LaPtAlSi2 [I4mm], neutral La interstitial, 45-atom cell, from the pure elements / SevenNet-l3i5 (machine-learned potential) / formation energy: 3.26 eV
sodium molybdate [Fddd], vanadium on the molybdenum site, site fraction 1/4 / DFT (r2SCAN) / lattice constant a: 6.348 Å / lattice constant b: 10.28 Å / lattice constant c: 12.63 Å / mean distance from the doped site to its 4 nearest neighbours: 1.709 Å / change in volume per atom: -1.326 %
hafnium carbide [P63/mmc] / DFT (r2SCAN) / density of states within about 0.4 eV of the Fermi level: 0.191 states/eV per atom
Fe4Pd4Ni5, (100)-oriented film, slab thickness of about 9 Å, indexed in the ordered cell, Fe atoms nearest the surface replaced with Co / DFT (r2SCAN) / magnetic moment: 1.30 μB/atom
TiMnSb [Pnma] / DFT (r2SCAN) (remark: doubtful) / lattice constant a: 6.856 Å / lattice constant b: 3.988 Å / lattice constant c: 8.051 Å / density: 6.777 g/cm³ / mean distance to the nearest neighbour: 2.729 Å / shortest distance between two atoms: 2.665 Å
Ni2Cu2Al3 (11-20) [R3m], 6.7 Å slab / r2SCAN+rVV10 (remark: doubtful: it includes the strain energy of another functional's geometry) / surface energy: 1.70 J/m2
WPt5 (100) [Cmmm], 3.9 Å slab / WC / density of states within about 0.2 eV of the Fermi level: 0.872 states/eV per atom
CsRbPdS2 [Imm2], neutral V_Pd center, supercell size: 35 atoms / DD-r2SCANH / calculated gap between filled and empty levels: 1.883 eV / net spin moment of the cell: 2 μB / largest spin moment on one atom: 0.344 μB